DFT-r2SCAN run on Cs₅F₂H₃ (space group #12) finished: minimum optical phonon frequency ω_min at the Γ point (imaginary modes negative) = 35.89 cm⁻¹, average electronic part of the relative permittivity = 2.641, polarization-averaged long-wavelength refractive index = 1.625